DFT results

Q: What does HSE06 hybrid DFT give for K_i in w-InN?
A: The r_min(K–N), charge state q = +1 is 2.38 Å.